DFT results

[r²SCAN+SOC] tetragonal niobium(II) sulfide [I4₁md, #109]: electronic density of states near the Fermi level (within about 0.2 eV) = 0.545 states/eV per atom, average electron speed at the Fermi level = 4.686 10⁵ m/s
[DFT-PBEsol] tetragonal MgCd₃O₄ [I4/mmm, #139]: electronic density of states near the Fermi level (within about 0.2 eV) = 0.101 states/eV per atom
[r²SCAN+SOC] tetragonal Zr₃Zn₂In [P4/mmm, #123]: electronic density of states near the Fermi level (within about 0.2 eV) = 0.814 states/eV per atom
[DFT-r2SCAN] InGaNSb [Pmn21]: electronic density of states near the Fermi level (within about 0.2 eV) = 0.139 states/eV per atom
[SCAN] MgY3N [Pm-3m], +1.5% biaxial strain in the (001) plane (remark: doubtful: the average over energy may be far from the value at the Fermi level itself, and can even change the other way): electronic density of states near the Fermi level (within about 0.2 eV) = 0.922 states/eV per atom
[DFT (LDA)] orthorhombic Nb₄Mo₃Pt [Pmmm, #47]: electronic density of states near the Fermi level (within about 0.2 eV) = 0.709 states/eV per atom
[DFT-PBEsol] trigonal NiAuBi₂ [P-3m1, #164], fixed NiAuSn₂ cell: electronic density of states near the Fermi level (within about 0.2 eV) = 0.413 states/eV per atom
[DFT-PBEsol] RuO2 [P42/mnm], +2% biaxial strain in the (110) plane: electronic density of states near the Fermi level (within about 0.2 eV) = 0.602 states/eV per atom, directionally averaged bare plasma frequency = 3.491 eV, direction-averaged resistivity scaling figure of merit (ρ0λ) = 12.21 10⁻¹⁶ Ω m², ΔE vs. the undeformed cell = 16.94 meV per atom, mean in-plane stress σ∥ (positive = tensile) = 12.70 GPa; vs measured: unstrained RuO2 (P42/mnm): plasma energy = 5.22 eV (Drude term of Drude-Lorentz fit, bulk)
[r²SCAN-L] PdAu2In [F-43m]: electronic density of states near the Fermi level (within about 0.2 eV) = 0.334 states/eV per atom, average electron speed at the Fermi level = 11.45 10⁵ m/s, energy relative to the P4/mmm phase = 27.24 meV per atom
[DFT-PBEsol] tetragonal TaAu [P4/nmm, #129], -2.4% uniaxial strain parallel to [100]: electronic density of states near the Fermi level (within about 0.2 eV) = 0.778 states/eV per atom, average electron speed at the Fermi level = 5.043 10⁵ m/s, σ_uniaxial (tensile > 0) = -4.542 GPa
[GAM] HfNi2Ge [P63/mmc]: electronic density of states near the Fermi level (within about 0.2 eV) = 0.624 states/eV per atom
[vdW-DF2] orthorhombic Zr₃NiO [Cmcm, #63], (001) plane strained biaxially by -1%: electronic density of states near the Fermi level (within about 0.2 eV) = 0.748 states/eV per atom, ΔE vs. the undeformed cell = 2.830 meV per atom, mean in-plane stress σ∥ (positive = tensile) = -2.653 GPa